Simulation summary

Q: What does TASK give for N on O's site near the interface of amorphous Al2O3 on amorphous InGaZnO4 (6.6 Å into the amorphous InGaZnO4 from interface 2, at a site bonded to 2 Ga + 1 In + 1 Zn) (remark: one site in one model; a metastable level in HSE06; includes a wider rearrangement of the stack; not converged with the cell's size; an unsure charge correction; the same calculation in HSE06 missed its lab check)?
A: The (+5/+4) charge transition level above the VBM of amorphous InGaZnO4 is 1.26 eV and the (+4/+3) charge transition level above the VBM of amorphous InGaZnO4 is 1.43 eV.

Task: estimate the HSE result for the In interstitial at the a-SiO2/a-InGaZnO4 interface, structural model 2 (d = 3.7 Å from interface 2 into a-SiO2, bonding: 4 O (q = +3), 1 O (q = +1)) (remark: one site in one model; one charge is only metastable; includes a wider rearrangement of the stack; not converged with the cell's size; an unsure charge correction; this method missed its lab check).
Answer: (+3/+2) charge transition level above the VBM of amorphous InGaZnO4 3.21 eV, (+3/+2) charge transition level below the CBM of amorphous InGaZnO4 -0.58 eV, (+3/+2) charge transition level above the VBM of amorphous SiO2 4.13 eV and (+3/+2) charge transition level below the CBM of amorphous SiO2 3.34 eV